DFT results

Q: What does r²SCAN give for the nitrogen–vacancy pair (N(Ge)–V(Ge)) in diamond-cubic Ge [Fd-3m] (at the measured lattice, charge -1) (remark: the ground state's spin is unsure)?
A: The mean Bader charge per atom for 3 Ge atoms lying 4.8 Å from the defect center is -0.02 e, the Q_Ge (Bader, single atom at r = 5.2 Å from the defect centre) is -0.02 e, the mean Bader charge per atom for 2 Ge atoms lying 6.0 Å from the defect center is -0.01 e and the Q_Ge (Bader, single atom at r = 6.1 Å from the defect centre) is -0.02 e.

Task: estimate the r²SCAN result for Ge on C's site in NbC [Fm-3m].
Answer: q_Bader(Ge) -1.00 e, magnetic moment on the Ge atom 0 Bohr magnetons, V_rel 12.5 Å^3 and shortest Ge-Nb interatomic distance 2.44 Å